Calculated properties

crystal  symmetry  system  method  remark  result  experimental value
F-43m GaAs host with germanium incorporated at 1.56% of the arsenic lattice positions (3.4×10²⁰ cm⁻³)  -  periodically repeated neutral dopants, lattice constants fixed at the undoped r2SCAN values, no SOC  LAK on r2SCAN geometries  not checked against measurements  εv − εF for the undoped host with a jellium background at matched hole concentration 0.141 eV  -
wurtzite AlN with Li on 8.33% of the cation sites and V on 8.33% of the cation sites  -  stress-free, one quasi-random Al40Li4V4N48 cell  r2SCAN+rVV10  not checked against measurements; only r2SCAN+rVV10 found the lowest electronic state  lattice constant a 3.135 Å; c-axis lattice parameter 4.938 Å  -
tetragonal Sr₂Nb₅O₉  P4/mmm, tetragonal  r2SCAN lattice parameters and atomic positions  LAK + Boltzmann transport with a constant mean free path  the same calculation in r2SCAN missed its lab check; so anisotropic that a polycrystal's value can lie far from the mean  Hall carrier density at 295 K from the absolute value of the average Hall coefficient 1.87 ×10²² cm⁻³; Hall mobility per nm of mean free path at 295 K 1.08 cm2/V·s  -
amorphous Si2N2O with 1.7 NH2, 3.4 OH and 3.4 NH per nm²  -  reaction SiCl4 → SiCl3* + Cl*, 1.18 nm² cell  r2SCAN+rVV10  not checked against measurements; its edge-sharing tetrahedra may be unusually reactive; one patch of a glass that a learned potential made; the slab has a lower form  reaction energy from the separated reactants to the adsorbed products -1.38 eV  -
dried non-crystalline SiO₂ with strained, surface-exposed Si and free OH at an areal density of 1.4 nm⁻²  -  O atom (bonded to H and O; donating an H bond to O) of intact adsorbed H2O2, θ = 0.69 nm⁻²  PBEsol ΔSCF on r2SCAN+rVV10 geometries  not checked against measurements; one small patch, and a learned potential made the glass; the surface is metastable, as it has a lower form; less sure, as electrons probably drifted into a level that the hole pulls down  ΔEB(O 1s) relative to gas-phase H₂O₂ (O bonded to H and O) -0.98 eV  -
diamond cubic Si  -  substitutional Fe atom (Fe(Si)), ground-state configuration in each charge state  DD-r2SCAN  the spin is unsure  (+1/0) charge transition level above the VBM 0.13 eV; pressure dependence of the (+1/0) level above EV, d(ET − EV)/dP 2 meV/GPa; d[EC − ε(+1/0)]/dP -19 meV/GPa  Si (Fd-3m): defect level above the valence band 0.4 eV (for Fe, donor, heat-treatment centre attributed mostly to Fe)
gaseous CoOF⁺  -  quartet, cation of: fluorooxocobalt  PBE0-D3(BJ)//ωB97X-D3(BJ)  the doublet is spin-contaminated, so the true gap may differ much; a ground state's spin is unsure  doublet–quartet electronic energy gap (ED − EQ) 0.21 eV  -
SiH₄(ads) → SiH₃(ads) + H(ads) on Mo(110) at a Si precoverage of 10.7 nm⁻²  -  simulation cell of 1.12 nm² in the surface plane  RPBE//rev-vdW-DF2  -  reverse barrier height, Eb,rev, from products at infinite separation on the surface 1.28 eV; transition-state energy referenced to the vapor-phase reactant 0.44 eV  -
cluster of 3 platinum atoms on a bare (10-10)-oriented wurtzite ZnO substrate  -  -  r2SCAN+rVV10  this method missed its lab check; reactions weren't searched for, so a lower one may exist  relative energy of the surface-bond-cleaving geometry versus the lowest-lying intact geometry -0.20 eV  -
gas-phase reaction SiF2I2 → SiF2I + I  -  -  a collision-limit estimate on ωB97M-V//PBE0-D3(BJ) with Lindemann falloff  not checked against measurements  log10 of the upper-bound first-order rate constant (s⁻¹) at 300 °C under 100 Pa of N₂ -12.1  -
wurtzite GaN with Ca on 33.3% of the cation sites and Nb on 16.7% of the cation sites  -  stress-free, one quasi-random Ga24Ca16Nb8N48 cell  r2SCAN+rVV10  not checked against measurements  longitudinal wave velocity along the c axis at constant electric displacement 4.82 km/s  -
HfO₂ glass  -  reaction Hf-O + H2 → Hf-H + H-O of one molecule with one Hf-O bond, for one representative 2.2 Å Hf–O bond, attacked Hf coordinated by 8 O, leaving O by 3 Hf, at 103° and 144° to the breaking bond  r2SCAN+rVV10  a learned potential made the glass; other bonds change too; rough, as the saddle's unstable mode wasn't resolved; the attacked bond doesn't fully break; a higher saddle may lie on the way  ΔZPE‡ relative to the separated gas molecule and glass host 0.18 eV  -
reaction Hdmap* → dmap* + H* on Ni/Si-terminated NiSi(010) (axes b < a < c)  -  Hdmap: 1-dimethylamino-2-propanol, dmap: 1-dimethylamino-2-propoxide  harmonic transition-state theory on r2SCAN+rVV10//rev-vdW-DF2  the same calculation in rev-vdW-DF2 missed its lab check on barriers  log10 of the forward rate constant in s⁻¹ at 200 °C 13.0; log10 of the forward rate constant in s⁻¹ at 300 °C 13.1; log10 of the forward rate constant in s⁻¹ at 400 °C 13.1; common logarithm of the rate constant of the back reaction in s⁻¹ per site, at 300 °C and unit coverages -0.3; common logarithm of the reaction probability per molecule striking the surface from the gas at 300 °C 0.0  -
the gas-phase dissociative electron attachment e⁻ + tBuNHNH2 → (CH3)2CNHNH2 + CH3⁻  -  parent molecule: tert-butylhydrazine  CCSD(T)//ωB97X-D3(BJ)  not checked against measurements  thermodynamic energy threshold E_thr at 0 K 3.43 eV  -
Sb_Rh in RhAl(110) (Al/Rh-terminated, site depth 2.3 Å)  -  -  rev-vdW-DF2  metastable, as a structure with a displaced host atom lies over 1 eV lower  height h of Sb above the top atoms of the bare surface -1.85 Å; shift of Sb from its lattice site 0.40 Å; shortest d(Sb–Rh) 2.69 Å; shortest d(Sb–Al) 2.74 Å; Bader charge of the antimony atom -0.37 e; maximum host-atom displacement 0.57 Å  -
gas-phase reaction Hf(MeCp)(OtBu)3 → Hf(MeCp)(OtBu)2 + OtBu  -  -  ωB97M-V//PBE0-D3(BJ)  not checked against measurements  bond dissociation enthalpy at 298 K 482.8 kJ/mol; reaction free energy at 298 K and 1 bar 423 kJ/mol; reaction free energy at 500 K and 1 bar 379 kJ/mol; reaction free energy at 700 K and 1 bar 335 kJ/mol  -